crystal	case	functional	remark	result
amorphous phase of InGaZnO4 (270 K/ps quench)	Ga atom (neighbours O at 1.87, 1.87 and 1.91 Å; H at 1.51 Å; nearest metal In at 2.96 Å; 1.51 Å from the defect) at an O vacancy holding one H (charge -1; as H on metal; the missing O was bonded to 2 In and 1 Ga; nearest metals Zn at 1.7 Å, In at 2.0 Å, In at 2.5 Å, Zn at 3.0 Å and Ga at 3.5 Å)	LAK on r²SCAN geometries	such values missed their lab check; a learned potential made the glass; it may ionize in a larger cell; metals trap two of the electrons, and in HSE06 such forms are almost never as stable as charge +1	quadrupole interaction constant C_Q of the ⁷¹Ga nucleus -38.9 MHz; EFG asymmetry parameter η 0.34
Ga2O3 with an amorphous structure	Ga atom (bonded to 5 O; 2.88 Å from the defect) at an O vacancy holding one H (charge +1; as H on metal; the missing O was bonded to 3 Ga; nearest metals Ga at 1.8 Å, Ga at 2.0 Å, Ga at 2.9 Å, Ga at 3.0 Å and Ga at 3.4 Å)	LAK on r²SCAN geometries	such values missed their lab check; a learned potential made the glass	quadrupole interaction constant C_Q of the ⁷¹Ga nucleus 13.8 MHz